DFT results

Formula; Space group; System; Theory; Result
AgYSe2 (11-20); P-3m1; 12.1 Å film; DFT-PBEsol; ionization energy 5.18 eV
RhMg2Ca; Cmcm; -; DFT-r2SCAN; "lattice constant a 4.255 Å; lattice constant b 10.47 Å; lattice constant c 7.971 Å"
Ir3Ni5Si8; Cm; Pt substituting for Ir (6-fold site), 1 in 6; DFT-PBEsol; density of states within about 0.4 eV of the Fermi level 0.245 states/eV per atom
NbTiZrScC4; Imma; -; PET-OMAD-S (machine-learned potential); energy of formation -0.74 eV/atom
SnGe2Si2C; Cm; -; DFT-PBEsol; energy of formation 0.34 eV/atom
NiCo2Rh (100); I4/mmm; 3.6 Å film; DFT-r2SCAN; work function 4.67 eV
Cd3Hg2S2Te3; Cm; -; DFT-r2SCAN; energy of formation -0.43 eV/atom
CuAu3; -; (0001)-oriented film, about 12 Å thick ({0001} on the underlying hexagonal axes); DFT-PBEsol; work function 5.27 eV